Simulation summary

Compound  Symmetry  System  Functional  Remark  Net spin moment of the cell [μB]  Largest spin moment on one atom [μB]
Ga$_{4}$Al$_{2}$N$_{5}$P  No. 146  O substitutional on N (site 3 of 3), 1 in 10  DFT (PBEsol)  doubtful: the moment doesn't fit the electron count, so bands are partly filled on this k-mesh  0.871  0.107